First-principles data

With DD-PBE0 on HSE06 geometries, we obtain for a pair made of a B atom occupying a Si lattice site and a F interstitial in zinc-blende SiGe (an ordered alloy, charge -1, spin 1/2, about C3v symmetry, nucleus: Si with 4 Ge at 2.36 to 2.40 Å, 2.36 Å from the atom with the most spin, mean of 3 alike) (remark: this charge is never the stable one; probably depends on the cell's size) an integrated spin magnetization in the atom's Voronoi volume of 0.040 electrons.
With HSE06, we obtain for a pair made of a F atom occupying a C lattice site and a vanadium atom occupying a Si lattice site in 4H-SiC in #186 (4H polytype, charge +1, spin 3/2, on the hexagonal site of C and the quasi-cubic site of Si, about C1 symmetry, nucleus: V with 3 C at 2.00 to 2.04 Å and 1 F at 2.05 Å, part of the defect and with the most spin) (remark: this charge is never the stable one; a state with opposed spins is lower; the ground state is unsure) an integrated spin magnetization in the atom's Voronoi volume of 2.009 electrons, a s contribution to the site's PAW-sphere spin magnetisation of 0.018 electrons, a PAW-sphere p spin population of the atom of 0.018 electrons and a d-orbital spin population in the atom's PAW sphere of 1.878 electrons.